DFT results

compound; system; theory; remark; result
F on O's site in amorphous In-Ga oxide (In:Ga = 1:5); at an O site originally bonded to Ga at 1.89 Å, Ga at 1.93 Å, Ga at 2.06 Å, Ga at 2.28 Å, Fermi level at the conduction band minimum, against ½F2 and ½O2; HSE; "a learned potential made the glass; not checked against measurements; one site in one model; includes a lasting rearrangement of the glass"; defect formation energy E^f[X^q] for q = +1 -1.06 eV
near-interface oxygen vacancy in the a-Al2O3/ZnO(11-20) stack; 3.9 Å into the ZnO from interface 2, at a site bonded to 4 Zn, Fermi level at the VBM of ZnO, against O2 molecules; HSE; "one site in one model; not checked against measurements"; "E^f (q = +2) 0.60 eV; E^f (q = +1) 2.54 eV; E^f (q = 0) 3.96 eV"